ferroelectric orthorhombic Hf0.5Zr0.5O2 (space group Pca21) with 3.12% of the anion sites occupied by Se, σ = 0, Hf16Zr16O62Se2 SQS (one configuration), lowest path found for P reversal of 32 f.u., no constraint on the path by HSE06 on r2SCAN+rVV10 geometries -> computed energy gap (at the transition state) 3.4 eV
antipolar Pbca HfO2 with a cation-site Sr fraction of 3.12% and O-site vacancy fractions of 1.56% compensating plus 1.56% uncompensated, zero stress, one Hf31SrO62 special quasirandom structure (SQS) by HSE06 on r2SCAN+rVV10 geometries (remark: not checked against measurements) -> computed energy gap (counting any defect levels) 2.6 eV
HfO2, tetragonal, S.G. P42/nmc, cation sites 3.12% Sc and 3.12% P, zero stress, one Hf30ScPO64 special quasirandom structure (SQS) by r2SCAN+rVV10 (remark: not checked against measurements) -> computed energy gap (counting any defect levels) 5.1 eV
(Hf, C)-codoped zb-AlN (Hf on 2.08% of cation sites, C on 2.08% of anion sites), zero stress, one Al47HfCN47 special quasirandom structure (SQS) by HSE06 on r2SCAN+rVV10 geometries (remark: this method missed its lab check) -> computed energy gap (counting any defect levels) 3.7 eV
Pca2₁ ZrO2 with 6.25% Sn on the cation sites, (001) film, -2% biaxial strain, Zr30Sn2O64 SQS cell, homogeneous polarization switching with polar and spacer layers interchanged by HSE06 on r2SCAN+rVV10 geometries -> computed energy gap (at the transition state) 5.5 eV
polar Pca2₁ HfO2 containing In on 6.25% of cation sites together with compensating O-site vacancies on 1.56% of O sites, film orientation (111), +2% biaxial strain, single quasi-random Hf30In2O63 supercell, lowest unconstrained path located for switching 32 formula units by HSE06 on r2SCAN+rVV10 geometries -> computed energy gap (at the transition state) 5.1 eV
B and Lu co-doped wurtzite AlN (4.17% and 4.17% of cation sites, respectively), zero stress, one Al44B2Lu2N48 special quasirandom structure (SQS) by HSE06 on r2SCAN+rVV10 geometries (remark: this method missed its lab check) -> computed energy gap (counting any defect levels) 5.5 eV
bilayer of GaSe-type GaInSe2 (Se-In-Ga-Se from the bottom) on SnSe2 in AbC AccA stacking, bottom-up stacking notation, uppercase anions, strained into a commensurate 1×1 cell by rev-vdW-DF2 with spin-orbit coupling (remark: not checked against measurements) -> computed energy gap 0.6 eV
calcium and tin co-doped zinc blende AlN, 16.7 at.% Ca and 16.7 at.% Sn on the cation sublattice, zero stress, one Al32Ca8Sn8N48 special quasirandom structure (SQS) by DFT-PBEsol (remark: the same calculation in HSE06 missed its lab check) -> computed energy gap (counting any defect levels) 1.1 eV
polar Pca2₁ ZrO2 containing Er on 6.25% of cation sites together with compensating O-site vacancies on 1.56% of O sites, film orientation (001), +2% biaxial strain, single quasi-random Zr30Er2O63 supercell, lowest unconstrained path located for switching 32 formula units by HSE06 on r2SCAN+rVV10 geometries (remark: 4f levels left out) -> computed energy gap (at the transition state) 5.0 eV
BaTiO3 in the perovskite structure with 2 La and 2 Sc substituting for Ba and Ti, respectively, per 8 f.u., SG Cm, 1 SQS cell, unstressed by HSE06 on r2SCAN+rVV10 geometries (remark: not checked against measurements) -> computed energy gap 3.9 eV
magnesium-doped monoclinic HfO2, S.G. P21/c, 3.12% cation-site doping, O-site vacancies 1.56% compensating and 3.12% uncompensated, zero stress, one Hf31MgO61 special quasirandom structure (SQS) by DFT-r2SCAN (remark: not checked against measurements) -> computed energy gap (counting any defect levels) 1.3 eV